First-principles data

## PbSnSe2 (P4/mmm, #123)
B3LYP results
remark: doubtful: it includes the strain energy of another functional's geometry
ΔE_mix vs. Fm-3m PbSe and Fm-3m SnSe: 9.313 meV per atom